Crystal  Case  Method  Remark  Result
a-SiC:H (42 at.% H, Si40C44H60)  reaction Si-CH3 + HF → Si-F + CH4 of one molecule with one Si-CH3 bond, one representative reaction site, r(Si–C) = 1.88 Å, first shell of attacked Si: 1 H + 3 C, of leaving C: 3 H + 1 Si, at 109°, 111° and 115° from the C–Si bond  r²SCAN+rVV10  the glass is a bond-switching model  change in zero-point energy on forming the prereaction complex from the gas-phase molecule and the empty glass 0.07 eV; ZPE correction to the barrier measured from the separated reactants (free gas and empty glass) 0.00 eV; change in zero-point energy on reaction, from the free gas and the empty glass to the reacted glass and the free by-product 0.03 eV
amorphous organosilicate dielectric (SiCOH) averaging 0.33 methyl groups per silicon atom (simulated as Si30C10O55H30)  reaction Si-CH3 + HF → Si-F + CH4 of one molecule with one Si-CH3 bond, single site chosen for a low-energy product: bond length 1.83 Å, Si under attack with 3 O and 1 C neighbors, departing C with 3 H and 1 Si neighbors and angles to the bond of 110°, 111° and 112°  r²SCAN+rVV10  the glass is a bond-switching model  change in zero-point energy on forming the prereaction complex from the gas-phase molecule and the empty glass 0.09 eV; ZPE correction to the barrier measured from the separated reactants (free gas and empty glass) -0.03 eV; change in zero-point energy on reaction, from the free gas and the empty glass to the reacted glass and the free by-product 0.03 eV
Si40O40N18C10H14 model of amorphous SiOCN with 11 at.% hydrogen  reaction Si-O + H2 → Si-H + H-O of one molecule with one Si-O bond, at one 1.68 Å bond picked for a low transition state, with the attacked Si bonded to 2 O, 1 N and 1 C, and the leaving O to 2 Si at an angle of 153° to the bond  r²SCAN+rVV10  the glass is a bond-switching model  change in zero-point energy on forming the prereaction complex from the gas-phase molecule and the empty glass 0.08 eV; ZPE correction to the barrier measured from the separated reactants (free gas and empty glass) 0.12 eV; ZPE correction to ΔE_rxn (relative to the separated gas molecule and glass) 0.26 eV
glassy Na2Si2O5  reaction Si-O + H2O → Si-OH + H-O of one molecule with one Si-O bond, for one 1.57 Å Si–O bond chosen for a low-energy transition state, attacked Si bonded to 4 O, leaving O bonded to 1 Si and 3 Na at 92°, 100° and 147° to that bond  r²SCAN+rVV10  a learned potential made the glass; other bonds change too  change in zero-point energy on forming the prereaction complex from the gas-phase molecule and the empty glass 0.12 eV
organosilicate glass (SiCOH) with CH3/Si = 1 (Si22C22O33H66 model)  reaction Si-O + HCl → Si-Cl + H-O of one molecule with one Si-O bond, one typical bond, r = 1.63 Å, θ(Si–O–Si) = 145°, nearest neighbors of attacked Si: 3 O and 1 C, of leaving O: 2 Si  r²SCAN+rVV10  the glass is a bond-switching model  change in zero-point energy on forming the prereaction complex from the gas-phase molecule and the empty glass 0.05 eV; ZPE correction to ΔE_rxn (relative to the separated gas molecule and glass) 0.13 eV
phosphosilicate glass (PSG) with P:Si = 1:8 (Si32P4O74 model)  reaction P=O + H2O → P(OH)-OH of one molecule with one P=O bond, at a 1.45 Å bond chosen as representative, where the P under attack has four O neighbors at 1.45, 1.57, 1.57 and 1.58 Å and the O of the double bond is bonded to 1 P  r²SCAN+rVV10  the glass is a bond-switching model  change in zero-point energy on forming the prereaction complex from the gas-phase molecule and the empty glass 0.11 eV; ZPE correction to the barrier measured from the separated reactants (free gas and empty glass) -0.01 eV; ZPE correction to ΔE_rxn (relative to the separated gas molecule and glass) 0.13 eV
a-SiO2 (1 OH per 6 Si, Si36O75H6 supercell)  reaction Si-OH + HCl → Si-Cl + H2O of one molecule with one Si-OH bond, scission of one typical 1.62 Å bond, first shell of attacked Si: 4 O, of departing O: 1 H + 1 Si, O-centered angle involving this bond 114°  r²SCAN+rVV10  the glass is a bond-switching model  change in zero-point energy on forming the prereaction complex from the gas-phase molecule and the empty glass 0.07 eV; change in zero-point energy on reaction, from the free gas and the empty glass to the reacted glass and the free by-product 0.04 eV
amorphous porous organosilicate (SiCOH) with a 2:3 molar ratio of methyl groups to silicon (Si27C18O45H54 structural model)  reaction Si-O + NH3 → Si-NH2 + H-O of one molecule with one Si-O bond, one site picked for a low-lying TS, d(Si–O) = 1.64 Å, ∠Si–O–Si = 128°, attacked Si bound to 3 O + 1 C, leaving O to 2 Si  r²SCAN+rVV10  the glass is a bond-switching model  change in zero-point energy on forming the prereaction complex from the gas-phase molecule and the empty glass 0.06 eV; ZPE correction to the barrier measured from the separated reactants (free gas and empty glass) 0.07 eV; ZPE correction to ΔE_rxn (relative to the separated gas molecule and glass) 0.07 eV
FSG dielectric (SiOF) with [F] = 7 at.% (Si36F8O68)  reaction Si-F + H2 → Si-H + HF of one molecule with one Si-F bond, for a single 1.58 Å bond judged typical, the attacked silicon binding fluorine at 1.58 Å and three oxygen atoms at 1.60, 1.61 and 1.61 Å, the leaving fluorine binding 1 Si  r²SCAN+rVV10  the glass is a bond-switching model  change in zero-point energy on forming the prereaction complex from the gas-phase molecule and the empty glass 0.05 eV; ZPE correction to the barrier measured from the separated reactants (free gas and empty glass) 0.14 eV; change in zero-point energy on reaction, from the free gas and the empty glass to the reacted glass and the free by-product 0.15 eV
glassy Al2SiO5  reaction Al-O + H2O → Al-OH + H-O of one molecule with one Al-O bond, one bond selected for low ETS, r = 1.92 Å, CN(attacked Al) = 5 O, CN(leaving O) = 3 Al, θ(Al–O–Al) = 124° and 127° relative to the bond  r²SCAN+rVV10  a learned potential made the glass  change in zero-point energy on forming the prereaction complex from the gas-phase molecule and the empty glass 0.12 eV
non-crystalline silicon oxycarbide containing 9 atom % C but no H (simulation cell Si42C10O64)  reaction Si-O + NH3 → Si-NH2 + H-O of one molecule with one Si-O bond, attacked Si centre linked to 3 O and 1 C, at one 1.68 Å bond selected for a low-lying TS and product, leaving O shared by 2 Si at an angle of 125°  r²SCAN+rVV10  the glass is a bond-switching model  change in zero-point energy on forming the prereaction complex from the gas-phase molecule and the empty glass 0.14 eV; ZPE correction to the barrier measured from the separated reactants (free gas and empty glass) 0.09 eV; ZPE correction to ΔE_rxn (relative to the separated gas molecule and glass) 0.09 eV
amorphous Si28B6P4O75 (BPSG, 3 B : 2 P : 14 Si)  reaction Si-O + NH3 → Si-NH2 + H-O of one molecule with one Si-O bond, a single typical 1.61 Å bond between the attacked Si (bound to 4 O) and the leaving O (bound to 2 Si, bond angle 150°)  r²SCAN+rVV10  the glass is a bond-switching model; other bonds change too  change in zero-point energy on forming the prereaction complex from the gas-phase molecule and the empty glass 0.17 eV
hydrogenated amorphous SiCN with 39 atomic percent hydrogen (simulated as Si36N22C28H54)  reaction Si-C + NH3 → Si-NH2 + H-C of one molecule with one Si-C bond, one bond chosen as representative, 1.85 Å long, coordination 1 N + 3 C at the attacked Si and 1 H + 3 Si at the leaving C, angles to the bond at that C 104°, 111°, 116°  r²SCAN+rVV10  the glass is a bond-switching model  change in zero-point energy on forming the prereaction complex from the gas-phase molecule and the empty glass 0.03 eV; ZPE correction to the barrier measured from the separated reactants (free gas and empty glass) 0.02 eV
glassy Si2N2O  reaction Si-O + H2O → Si-OH + H-O of one molecule with one Si-O bond, one site picked for a low-lying TS, d(Si–O) = 1.63 Å, ∠Si–O–Si = 120°, attacked Si bound to 3 O + 1 N, leaving O to 2 Si  r²SCAN+rVV10  a learned potential made the glass  change in zero-point energy on forming the prereaction complex from the gas-phase molecule and the empty glass 0.12 eV
densified a-SiO2  reaction Si-O + H2O → Si-OH + H-O of one molecule with one Si-O bond, single site chosen for a low-energy product: bond length 1.64 Å, Si under attack with 4 O neighbors, departing O with 2 Si neighbors and a bond angle of 123°  r²SCAN+rVV10  the glass is a bond-switching model  change in zero-point energy on forming the prereaction complex from the gas-phase molecule and the empty glass 0.15 eV; ZPE correction to the barrier measured from the separated reactants (free gas and empty glass) 0.02 eV; ZPE correction to ΔE_rxn (relative to the separated gas molecule and glass) 0.11 eV
glassy InGaZnO4  reaction Ga-O + H2 → Ga-H + H-O of one molecule with one Ga-O bond, attack on Ga with 5 O ligands, at one bond of length 1.89 Å selected for a low TS, leaving O attached to 2 Ga and 1 Zn at 96° and 149° relative to the bond  r²SCAN+rVV10  a learned potential made the glass; other bonds change too  change in zero-point energy on forming the prereaction complex from the gas-phase molecule and the empty glass 0.18 eV
Si28B24N54C8H10 model of amorphous SiBCN with 8 at.% hydrogen  reaction Si-C + NH3 → Si-NH2 + H-C of one molecule with one Si-C bond, one bond chosen as representative, 1.88 Å long, coordination 3 N + 1 C at the attacked Si and 1 B + 3 Si at the leaving C, angles to the bond at that C 77°, 99°, 115°  r²SCAN+rVV10  the glass is a bond-switching model; other bonds change too; this glass's gap and easiest reactions may be those of defects; counted from a lower form of the glass  change in zero-point energy on forming the prereaction complex from the gas-phase molecule and the empty glass 0.17 eV
OSG (SiCOH) with a Si-CH2-Si to Si-O-Si ratio of 1:3 (Si32C16O48H32 cell)  reaction Si-O + HBr → Si-Br + H-O of one molecule with one Si-O bond, one site picked for a low-lying TS, d(Si–O) = 1.64 Å, ∠Si–O–Si = 135°, attacked Si bound to 3 O + 1 C, leaving O to 2 Si  r²SCAN+rVV10  the glass is a bond-switching model  change in zero-point energy on forming the prereaction complex from the gas-phase molecule and the empty glass 0.05 eV; ZPE correction to ΔE_rxn (relative to the separated gas molecule and glass) 0.13 eV
amorphous SiO_x (x = 1.5) in a supercell of composition Si44O66  reaction Si-Si + NH3 → Si-NH2 + H-Si of one molecule with one Si-Si bond, cleaving one typical 2.33 Å bond, attacked Si center with 3 O and 1 Si ligands, leaving Si with 1 O and 3 Si, angles to the bond at the leaving atom 104°, 108° and 114°  r²SCAN+rVV10  the glass is a bond-switching model; other bonds change too  change in zero-point energy on forming the prereaction complex from the gas-phase molecule and the empty glass 0.15 eV
hydrogenated amorphous SiCN with 21 atomic percent hydrogen (simulated as Si46N32C26H28)  reaction Si-C + H2O → Si-OH + H-C of one molecule with one Si-C bond, one bond chosen for a low TS, 1.92 Å long, coordination 2 N + 2 C at the attacked Si and 1 H + 3 Si at the leaving C, angles to the bond at that C 84°, 111°, 113°  r²SCAN+rVV10  the glass is a bond-switching model; this glass's gap and easiest reactions may be those of defects; counted from a lower form of the glass  change in zero-point energy on forming the prereaction complex from the gas-phase molecule and the empty glass 0.10 eV; ZPE correction to ΔE_rxn (relative to the separated gas molecule and glass) 0.15 eV
amorphous Ta2O5  reaction Ta-O + H2 → Ta-H + H-O of one molecule with one Ta-O bond, at one 1.95 Å bond picked as typical, with the attacked Ta bonded to 6 O, and the leaving O to 2 Ta at an angle of 145° to the bond  r²SCAN+rVV10  a learned potential made the glass  change in zero-point energy on forming the prereaction complex from the gas-phase molecule and the empty glass 0.18 eV
amorphous Si52N56H16 (a model of Si-rich SiN:H at 13 at.% H concentration)  reaction Si-N + NH3 → Si-NH2 + H-N of one molecule with one Si-N bond, one scissile bond of 1.78 Å, chosen for a low-energy TS, Si under attack linked to 3 N and 1 Si, leaving-group N linked to 3 Si at 103° and 113° to the scissile bond  r²SCAN+rVV10  the glass is a bond-switching model  change in zero-point energy on forming the prereaction complex from the gas-phase molecule and the empty glass 0.14 eV; ZPE correction to the barrier measured from the separated reactants (free gas and empty glass) -0.01 eV; ZPE correction to ΔE_rxn (relative to the separated gas molecule and glass) 0.10 eV
glassy MgSiO3  reaction Si-O + NH3 → Si-NH2 + H-O of one molecule with one Si-O bond, for cleavage of one typical 1.62 Å bond between the Si under attack (bound to 4 O) and the departing O (bound to 1 Si and 3 Mg, at 80°, 128° and 139° to that bond)  r²SCAN+rVV10  a learned potential made the glass; other bonds change too; counted from a lower form of the glass  change in zero-point energy on forming the prereaction complex from the gas-phase molecule and the empty glass 0.17 eV
glassy Hf2Si2O5N2  reaction Si-O + H2O → Si-OH + H-O of one molecule with one Si-O bond, one typical bond, r = 1.59 Å, θ(Si–O–Si) = 171°, nearest neighbors of attacked Si: 3 O and 1 N, of leaving O: 2 Si  r²SCAN+rVV10  a learned potential made the glass; other bonds change too  change in zero-point energy on forming the prereaction complex from the gas-phase molecule and the empty glass 0.11 eV
a-SiN:H ([H] = 20 at.%, cell composition Si44N62H26)  reaction Si-H + CH3OH → Si-OCH3 + H2 of one molecule with one Si-H bond, for a single 1.47 Å bond judged typical, the attacked silicon binding hydrogen at 1.47 Å and three nitrogen atoms at 1.70, 1.73 and 1.78 Å, the leaving hydrogen binding 1 Si  r²SCAN+rVV10  the glass is a bond-switching model  change in zero-point energy on forming the prereaction complex from the gas-phase molecule and the empty glass 0.12 eV; ZPE correction to the barrier measured from the separated reactants (free gas and empty glass) -0.01 eV; change in zero-point energy on reaction, from the free gas and the empty glass to the reacted glass and the free by-product -0.15 eV
amorphous BN with sp² bonding  reaction B-N + NH3 → B-NH2 + H-N of one molecule with one B-N bond, one bond selected for low ETS, r = 1.48 Å, CN(attacked B) = 3 N, CN(leaving N) = 3 B, θ(B–N–B) = 102° and 143° relative to the bond  r²SCAN+rVV10  the glass is a bond-switching model  change in zero-point energy on forming the prereaction complex from the gas-phase molecule and the empty glass 0.16 eV
glassy ZrSiO4  reaction Si-O + H2O → Si-OH + H-O of one molecule with one Si-O bond, for cleavage of one typical Si–O bond of length 1.64 Å, Si center bound to 4 O, departing O bound to 1 Si and 2 Zr, angles at O of 113° and 132° to the bond  r²SCAN+rVV10  a learned potential made the glass; other bonds change too  change in zero-point energy on forming the prereaction complex from the gas-phase molecule and the empty glass 0.11 eV; ZPE correction to ΔE_rxn (relative to the separated gas molecule and glass) 0.11 eV
glassy Si3N4  reaction Si-N + H2 → Si-H + H-N of one molecule with one Si-N bond, bond selected as typical, Si–N distance 1.75 Å, first shell of 4 N for the attacked Si and 3 Si for the leaving N, Si–N–Si angles involving the bond 113°, 123°  r²SCAN+rVV10  a learned potential made the glass  change in zero-point energy on forming the prereaction complex from the gas-phase molecule and the empty glass 0.20 eV
hydrogenated a-C containing 36 atom % H (C96H54 supercell)  reaction C=C + HF → C(F)-CH of one molecule with one C=C bond, at one 1.37 Å bond picked for a low product, with the attacked C bonded to 1 H and 2 C, and the double bond's other C to 3 C at angles of 108° and 127° to the bond  r²SCAN+rVV10  the glass is a bond-switching model  change in zero-point energy on forming the prereaction complex from the gas-phase molecule and the empty glass 0.05 eV; ZPE correction to the barrier measured from the separated reactants (free gas and empty glass) -0.07 eV; ZPE correction to ΔE_rxn (relative to the separated gas molecule and glass) 0.17 eV
glassy In2O3  reaction In-O + H2O → In-OH + H-O of one molecule with one In-O bond, at one 2.07 Å bond selected for low transition-state and product energies, attacked In coordinated by 5 O, leaving O by 3 In, In–O–In angles of 90° and 143° to the breaking bond  r²SCAN+rVV10  a learned potential made the glass; other bonds change too  change in zero-point energy on forming the prereaction complex from the gas-phase molecule and the empty glass 0.07 eV
amorphous SiO_x (x = 1.75) in a supercell of composition Si40O70  reaction Si-Si + H2O → Si-OH + H-Si of one molecule with one Si-Si bond, at one 2.32 Å bond picked for a low transition state and as typical, with the attacked Si bonded to 3 O and 1 Si, and the leaving Si to 3 O and 1 Si at angles of 103°, 111° and 119° to the bond  r²SCAN+rVV10  the glass is a bond-switching model  change in zero-point energy on forming the prereaction complex from the gas-phase molecule and the empty glass 0.08 eV
amorphous HfSiO4  reaction Hf-O + H2O → Hf-OH + H-O of one molecule with one Hf-O bond, at one 2.24 Å bond picked as typical, with the attacked Hf bonded to 6 O, and the leaving O to 1 Si and 2 Hf at angles of 104° and 127° to the bond  r²SCAN+rVV10  a learned potential made the glass; other bonds change too  change in zero-point energy on forming the prereaction complex from the gas-phase molecule and the empty glass 0.11 eV